First-principles data

We ran TASK on r2SCAN+rVV10 geometries on an orthorhombic (Pca2_1) Hf0.5Zr0.5O2(001) ferroelectric capacitor with Ti-terminated TiN(111) electrodes at zero bias (8 cation planes thick, ordered alloy, rock-salt TiN strained to fit the film, abrupt single-domain model, polarization counted from cubic fluorite, with Pt in place of the metal of the electrode's first plane at its top interface, at the top electrode) (remark: the same calculation in r2SCAN+rVV10 missed its lab check; an electrode reconstructed; includes any change in the interface's bonding) and found that its n-type Schottky barrier for P away from the electrode relative to P toward it is -0.28 eV.